{"formula": "P42/nmc tetragonal ZrO₂ containing 6.25% scandium and 6.25% tantalum on the metal sites", "case": "fully relaxed Zr₂₈Sc₂Ta₂O₆₄ supercell, one special quasi-random structure", "xc": "DFT (PBEsol)", "remark": "not checked against measurements", "mean high-frequency relative permittivity": 5.58}
{"formula": "scandium-doped tetragonal ZrO₂ (space group P42/nmc) with Sc on 6.25% of its cation sites and compensating vacancies on 1.56% of its O sites", "case": "Zr₃₀Sc₂O₆₃ SQS supercell, one configuration, matched to the polar phase's (001) plane at -2% biaxial strain, own lowest-energy orientation", "xc": "DFT (r2SCAN)", "remark": "not checked against measurements", "mean high-frequency relative permittivity": 5.06}